Formula; System; Method; Remark; In-As bond length (min) [angstrom]; Longest In–As bond length [angstrom]; In–F bond length to the adsorbate [angstrom]
bare (110) face of InAs; "surface In atom (bonded to 3 As, and to F of the adsorbate; 0.4 Å below the adsorbate-free surface's top heavy atom) beside the adsorbed product of the step WF6 → WF5* + F*, adsorption density 0.64 nm⁻²"; r²SCAN+rVV10; the product may have lower forms; 2.61; 2.82; 1.98